Computed values

tetragonal Hf$_4$MnSb$_2$ (space group #140)
functional: r²SCAN
magnitude of the Mn quadrupole coupling constant: 7.01 MHz
highest ν$_{NQR}$(Mn): 2.10 MHz
V$_{zz}$ at the Sb nucleus: 11.1 ×10²¹ V/m²
asymmetry parameter η of the Sb EFG tensor: 0.23
magnitude of the Sb quadrupole coupling constant: 146 MHz
highest ν$_{NQR}$(Sb): 43.4 MHz

orthorhombic Cs$_2$Co$_2$PdSe$_4$ (space group #69)
functional: r2SCAN+rVV10
magnitude of the Co quadrupole coupling constant: 111 MHz
highest ν$_{NQR}$(Co): 23.0 MHz
V$_{zz}$ at the Se nucleus: 8.72 ×10²¹ V/m²
asymmetry parameter η of the Se EFG tensor: 0.72

orthorhombic Sc$_2$ZrN (space group #71)
functional: r²SCAN
magnitude of the Zr quadrupole coupling constant: 66.5 MHz
highest ν$_{NQR}$(Zr): 19.9 MHz
V$_{zz}$ at the N nucleus: -1.56 ×10²¹ V/m²
asymmetry parameter η of the N EFG tensor: 0.35
magnitude of the N quadrupole coupling constant: 0.769 MHz
highest ν$_{NQR}$(N): 0.644 MHz

trigonal Ba$_4$LaTiNb$_3$O$_{15}$ (space group #156)
functional: r²SCAN
magnitude of the Ti quadrupole coupling constant: 10.6 MHz
highest ν$_{NQR}$(Ti): 2.27 MHz

monoclinic ordered ScZr$_{0.5}$Ti$_{0.5}$N$_2$ (space group #10)
functional: r²SCAN
magnitude of the Ti quadrupole coupling constant: 3.61 MHz
highest ν$_{NQR}$(Ti): 0.742 MHz

monoclinic C$_8$H$_{16}$N$_2$O$_2$ (space group #14)
functional: r2SCAN+rVV10
magnitude of the N quadrupole coupling constant: 4.51 MHz
highest ν$_{NQR}$(N): 4.45 MHz

rhombohedral SrNi$_2$(PO$_4$)$_2$ (space group #148)
functional: r2SCAN+U
magnitude of the Ni quadrupole coupling constant: 0.707 MHz
highest ν$_{NQR}$(Ni): 0.353 MHz
V$_{zz}$ at the P nucleus: -3.15 ×10²¹ V/m²
asymmetry parameter η of the P EFG tensor: 0.00

monoclinic Bi$_2$O$_2$S (space group #15)
functional: r²SCAN
magnitude of the O quadrupole coupling constant: 3.15 MHz
highest ν$_{NQR}$(O): 0.874 MHz
V$_{zz}$ at the S nucleus: 4.10 ×10²¹ V/m²
asymmetry parameter η of the S EFG tensor: 0.01
magnitude of the S quadrupole coupling constant: 6.87 MHz
highest ν$_{NQR}$(S): 3.44 MHz